Ru5S2Se10Zn2 [#29] by r²SCAN -> magnetic moment 0.00 μB/atom
Be2CrHO4 [#164] by r2SCAN+rVV10 -> magnetic moment 0.00 μB/atom
CsF4Ni [#127] by r2SCAN+U (remark: the magnetic order is undecided) -> magnetic moment 0.17 μB/atom
AlRbSTe [#9] by HSEsol -> magnetic moment 0.00 μB/atom
silver bismuth telluride [#19] by r2SCAN+rVV10 -> magnetic moment 0.00 μB/atom
CaBeAs2 [Imm2] by r²SCAN -> magnetic moment 0.00 μB/atom
K2LuReH6 [Fm-3m] by r2SCAN+rVV10 -> magnetic moment 0.00 μB/atom
potassium polonide [#225] by r2SCAN+rVV10 -> magnetic moment 0.00 μB/atom
Ba2IrNiO6 [#225] by r²SCAN -> magnetic moment 0.50 μB/atom
Ce2B7C [Pmc21] by PBE -> magnetic moment 0.00 μB/atom
TlGaTe2 [Pnma] by r²SCAN -> magnetic moment 0.00 μB/atom
CaO6Rb [#200] by r²SCAN (remark: the magnetic order is undecided) -> magnetic moment 0.00 μB/atom
LiBa2(HF2)F4 [Amm2] by r2SCAN+rVV10 -> magnetic moment 0.00 μB/atom
ZnCrO4 [I-4] by r2SCAN+U -> magnetic moment 0.00 μB/atom
C5Cl8N4 [#82] by r2SCAN+rVV10 -> magnetic moment 0.00 μB/atom
CrF6Ni [#201] by HSE06 -> magnetic moment 0.50 μB/atom
PbRhZn [#62] by r²SCAN -> magnetic moment 0.00 μB/atom
LaP12Ru4 [#204] by PBE -> magnetic moment 0.00 μB/atom
As2K2Pt [#65] by r2SCAN+rVV10 -> magnetic moment 0.06 μB/atom
Be4O7Te [#216] by r²SCAN -> magnetic moment 0.00 μB/atom
H2Na4O4 [#64] by r2SCAN+rVV10 -> magnetic moment 0.00 μB/atom
ordered Cs0.5Na0.5Sn [#15] by r²SCAN -> magnetic moment 0.00 μB/atom
AsTe4TlYb2 [#35] by r²SCAN -> magnetic moment 0.00 μB/atom
Co2Fe3 [#166] by r²SCAN -> magnetic moment 2.43 μB/atom
Ni5Al3Si2 [R-3m] by PBE -> magnetic moment 0.00 μB/atom
Co2Ni [#62] by r²SCAN -> magnetic moment 1.45 μB/atom
Tl2Sn2S5 [C2/c] by r²SCAN -> magnetic moment 0.00 μB/atom
As3MgRbRu4Si [#139] by r²SCAN -> magnetic moment 0.00 μB/atom
MnRb2Te2 [#72] by PBE -> magnetic moment 0.00 μB/atom
CoIr5 [P4/nmm] by r²SCAN -> magnetic moment 0.00 μB/atom
KPd4S8 [#2] by r²SCAN -> magnetic moment 0.00 μB/atom
B2BeC2 [#9] by r²SCAN -> magnetic moment 0.00 μB/atom